Simulation summary

When monoclinic CCl₃F₃Pb in C2/m, #12 is calculated with r2SCAN+D3(BJ), the effective mass of electrons is 1.71 mₑ.
When tetragonal InMoIr₂ in P4/mmm, #123 is calculated with TM, the computed VBM–CBM gap is 0.00 eV.